compound & system & functional & remark & anharmonic wavenumber ν̃_anh (Morse approximation) [1/cm] \\
\hline
(101)-oriented alpha-cristobalite SiO2 with 4.9 Q3 Si-OH surface sites per nm² & band of the O-H stretch of weakly hydrogen-bonded OH bonded to Si (the higher in wavenumber of 2 such; 2 modes per cell) at the reacting site before the step O-H* + SiH3(NiPr2) → O-SiH3* + HNiPr2, 1.6 nm² cell & r2SCAN+rVV10 & such values missed their lab check in r2SCAN+rVV10; rough for a hydrogen-bonded group & 3582 \\
β-Si3N4(0001) with 6.0 NH2/nm² and 6.0 NH/nm² & band of the N-H stretch of weakly hydrogen-bonded NH2 bonded to Hf and Si (the higher in wavenumber of 2 such; one mode per cell) at the reacting site after the step N-H* + HfBr4 → N-HfBr3* + HBr, 1.5 nm² cell & r2SCAN+rVV10 & such values missed their lab check in r2SCAN+rVV10; the product may have lower forms; rough for a hydrogen-bonded group & 3357 \\
hydroxylated m-HfO2(001) with 7.6 bridging OH/nm² & band of the O-H stretch of hydrogen-bonded OH bonded to two Hf (the higher in wavenumber of 2 such; one mode per cell) at the reacting site after the step O-H* + O-HfCl3* → (O)2HfCl2* + HCl (earlier: HfCl4 binds at O-H and loses Cl as HCl; one surface proton had also moved), 1.1 nm² cell & r2SCAN+rVV10 & such values missed their lab check in r2SCAN+rVV10; the product may have lower forms; rough for a hydrogen-bonded group & 3108 \\